Simulation summary

- adsorbed WCl₆ on an unsupported MoS₂ monolayer, molecularly adsorbed at 0.72 per nm²: HSE06-D3//r2SCAN+rVV10 (remark: not checked against measurements) adsorption energy (negative if bound) -0.84 eV
- indium gallium oxide (amorphous, 1 In per 1 Ga), Ga atom (bonded to 4 O at 1.82 to 1.95 Å), undefected host, quenched structure no. 1: r²SCAN (remark: such values missed their lab check; a learned potential made the glass) ⁷¹Ga quadrupole coupling C_Q (eQV_zz/h) -25.1 MHz, η_Q 0.77
- Si-terminated tetragonal MoSi₂(112) with one Mo atom 3.1 Å below the surface replaced by B, boron relaxes away from the ideal site: rev-vdW-DF2 (remark: a host atom moved far off its site; metastable, as the impurity lies lower away from the site) vertical offset of B above the highest atoms of the clean substrate -3.75 Å, distance of B from the ideal lattice position 0.86 Å, distance from the boron atom to its nearest silicon neighbor 2.01 Å, distance from the boron atom to its nearest molybdenum neighbor 2.43 Å, net Bader charge of B -1.22 e, maximum host-atom displacement 1.35 Å
- rutile cell of 8 TiO₂ formula units with 1 Ti replaced with Y and 1 Li inserted interstitially, most stable configuration found, cell and ions fully relaxed, P1 symmetry, ideal rutile axes (a ≤ b): LDA (remark: the same calculation in r2SCAN+rVV10 missed its lab check; the cell is polar, so this may be a frozen ferroelectric's response; undoped rutile TiO2 comes out much too soft) polar soft-mode frequency ω_SM along a 198 cm^-1, soft-mode frequency (E ∥ b) 198 cm^-1, wavenumber of the soft transverse optical phonon polarised along c 130 cm^-1, soft-mode fraction of the ionic dielectric constant along a 0.11, fraction of the b-axis ionic permittivity due to the soft mode 0.19, soft-mode dielectric strength normalised to the sum over all polar phonons (E ∥ c) 0.34
- m-hafnium oxide, interstitial C atom, total magnetic moment 1 μB for q = -3 and 0 μB for q = -4, metastable configuration at q = -3: DD-r2SCAN (remark: one charge is never the lowest (negative U); the same atoms are lower as another defect; an unsure charge correction) (3-/4-) transition level above the valence band 4.42 eV, (3-/4-) transition level below the conduction band 2.16 eV
- bare Ru(0001), HfI4 adsorbed on a full inhibitor layer of acetic acid (bound by AcOH → C2H3O2* + ½ H2; 7.6 per nm²), less one molecule per cell,, 1.57 nm² cell: r2SCAN+rVV10 smallest separation between an I atom of the molecule and an H atom of an inhibitor 3.24 Å, precursor Hf height relative to the top of the undisturbed layer (highest heavy atom) 4.0 Å, Bader charge of the adsorbate -0.05 e
- gaseous Ru(dmae)2, dmae: 2-dimethylaminoethoxo: r2SCAN-D4//PBE0-D3(BJ) (remark: a ground state's spin is unsure) open-shell broken-symmetry singlet energy relative to the triplet 3.0 kJ/mol
- HBr on OH/H-terminated Si(100)-(2×1), one of each per dimer, with the OH groups all on one side of the dimer row, molecularly adsorbed at 0.85 per nm²: rev-vdW-DF2//r2SCAN+rVV10 (remark: not checked against measurements; at best metastable, as a reacted form is lower in r2SCAN+rVV10) adsorption energy (negative if bound) -0.48 eV
- decomposition of surface-bound N₂ to 2 surface-bound nitrogen atoms on the Ir(211) facet: harmonic transition-state theory on r2SCAN+rVV10//rev-vdW-DF2 (remark: the same calculation in rev-vdW-DF2 missed its lab check on barriers; a much lower path may exist) base-10 logarithm of the forward reaction rate constant in s⁻¹ at 200 °C -3.9, base-10 logarithm of the forward reaction rate constant in s⁻¹ at 300 °C -1.2, base-10 logarithm of the forward reaction rate constant in s⁻¹ at 400 °C 0.6, base-10 logarithm of the per-site reverse rate constant in s⁻¹ at 300 °C and unit coverages -4.0, log10 of the reactive sticking probability at 300 °C -7.0
- gaseous SiH2(OEt)⁻, singlet, anion of: ethoxodihydridosilicon: ωB97X-D3(BJ) zero-point vibrational energy 2.297 eV
- wurtzite GaN co-doped with Ca (4.17% of cation sites) and Ta (2.08% of cation sites), zero stress, single Ga₄₅Ca₂TaN₄₈ SQS, homogeneous polarization switching via the nonpolar h-BN-like phase: LDA (remark: the same calculation in r2SCAN+rVV10 missed its lab check; real films switch at far lower fields) intrinsic E_c from the steepest slope of the path (forward) 37.0 MV/cm, intrinsic switching field from the maximum slope of the energy path, backward 37.0 MV/cm
- surface step Ir(C₂H₅)(CO)₃* + H* → Ir(CO)₃* + C₂H₆* on the Al/Ir-terminated (110) face of IrAl: harmonic transition-state theory on RPBE//rev-vdW-DF2 log10 of the forward rate constant in site⁻¹ s⁻¹ at 200 °C and unit coverages 1.7, log10 of the forward rate constant in site⁻¹ s⁻¹ at 300 °C and unit coverages 3.6, log10 of the forward rate constant in site⁻¹ s⁻¹ at 400 °C and unit coverages 5.0, base-10 logarithm of the per-site reverse rate constant in s⁻¹ at 300 °C and unit coverages -1.2
- a-SiO₂ with a surface OH coverage of 4.1 per nm², reaction O-[C3H9Si]* + HfCp2Cl2 → O-Hf(C5H5)2Cl* + [C3H9Si]Cl (HfCp2Cl2 = dichlorobis(cyclopentadienyl)hafnium) at a full inhibitor layer of (dimethylamino)trimethylsilane (bound by SiMe3(NMe2) + H* → SiC3H9* + C2H7N; 2.8 per nm²), supercell area 1.45 nm², p_gas = 10 Pa: transition-state theory on ωB97M-V//r2SCAN+rVV10 (remark: not checked against measurements; a higher saddle may lie on the way; one patch of a glass that a learned potential made; the slab has a lower form; with estimated vibrations) activation energy for reaction out of the adsorbed state from the Arrhenius equation at 250 °C 2.46 eV, log10(k/s⁻¹) from the adsorbed state at 250 °C -13.1, log k_b (base 10, backward reaction, s⁻¹) at 250 °C -5.0, log10 of the reaction probability at 250 °C -24.5
- polar orthorhombic (Pca21) ZrO2 with Al on 6.25% of the cation sites and Ta on 6.25% of the cation sites, stress-free, one quasi-random Zr28Al2Ta2O64 cell, single domain, axis 1 the long one and 3 along the polarization as counted from fluorite: HSE06 (remark: not checked against measurements) elastic constant C11 265 GPa, elastic constant C22 386 GPa, elastic constant C33 388 GPa, elastic constant C23 126 GPa, elastic constant C13 67 GPa, elastic constant C12 100 GPa
- the reaction TiF3* → TiF2* + F* on Si-terminated C49-TiSi2(021) (axes a < c < b): optB88-vdW//rev-vdW-DF2 (remark: this method puts whole depositions too far uphill; the surface itself rearranges) Δ_rE for separately adsorbed species 0.27 eV
- CH₃/Ge(100)-p(2×2), clean surface with buckled dimers, molecularly adsorbed at 0.78 per nm²: ωB97M-V//r2SCAN+rVV10 (remark: the same calculation in r2SCAN+rVV10 missed its lab check) adsorption energy (negative if bound) -2.61 eV